Sc2AlN3 (space group Immm), neutral Sc vacancy, 30-atom cell, from the pure elements
functional: PET-OMat-S (machine-learned potential)
E_form: 8.79 eV